When the (0 0 1) facet of Sr₃Ga₃Al [No. 12] (outermost layer SrGa, subsurface SrGa, SrGa and SrGa) is calculated with r2SCAN, the work function is 2.88 eV. We ran r2SCAN on the (112̄2) facet of Zr₅Pb₃Se [No. 193] (outermost layer Pb, subsurface 2 Zr) and found that its work function is 3.89 eV. We ran r2SCAN on the (10-11) surface of YHf2N3 [P-3m1] (ending in Y over N) and found that its work function is 2.85 eV. We ran r2SCAN on the (101̄1) facet of Ag₄InP₁₀ [No. 160] (outermost layer Ag₂InP, subsurface 3 P) and found that its work function is 4.36 eV. We ran r2SCAN on the (1 1 1) facet of Ni₂MnIn [No. 225] (outermost layer Ni, subsurface In) and found that its work function is 4.37 eV. We ran r2SCAN on the (1 0 1) facet of YScSb [No. 129] (outermost layer Sb, subsurface Sc) and found that its work function is 4.09 eV. We ran r2SCAN+rVV10 on the (0 0 1) facet of La₄SnBi₂ [No. 122] (outermost layer 2 Bi, subsurface 2 La) and found that its work function is 3.60 eV. We ran r2SCAN on the (3 1 0) facet of Ba₃Bi₄O₁₂ [No. 229] (outermost layer 2 O, subsurface Ba₂Bi₂O₂) and found that its work function is 4.78 eV. When the (1 1 0) facet of Sc₅NiCu₄ [No. 123] (outermost layer Sc₅NiCu₄, subsurface Sc₅NiCu₄) is calculated with r2SCAN, the work function is 3.55 eV. When the (1 1 0) facet of Nb₅Pd₄P₄ [No. 87] (outermost layer NbP, subsurface Pd) is calculated with r2SCAN, the work function is 4.06 eV. When the (1 1 0) facet of Ti₃VN₄ [No. 221] (outermost layer TiVN₂, subsurface Ti₂N₂) is calculated with r2SCAN, the work function is 3.28 eV. When the (101̄1) facet of VB₃ [No. 166] (outermost layer B, subsurface B and B) is calculated with r2SCAN, the work function is 5.66 eV.